AuCuSb₂ (gold copper antimonide), (101̄0)-oriented film, approx. thickness 11 Å, Ag instead of the outermost Sb by DFT-PBEsol (remark: doubtful) → near-Fermi-level density of states (DOS, window half-width ≈ 0.2 eV) 0.361 states/eV per atom
(001)-oriented B20 rhenium monosilicide surface, film thickness 4.8 Å by DFT-PBEsol → near-Fermi-level density of states (DOS, window half-width ≈ 0.2 eV) 0.685 states/eV per atom
(112̄0)-oriented hexagonal titanium diboride surface, film thickness 6.0 Å by DFT (r2SCAN) → near-Fermi-level density of states (DOS, window half-width ≈ 0.2 eV) 0.403 states/eV per atom
(0001)-oriented indium surface (P6₃/mmc), film thickness 13.6 Å by DFT (LDA) (remark: doubtful) → near-Fermi-level density of states (DOS, window half-width ≈ 0.2 eV) 0.525 states/eV per atom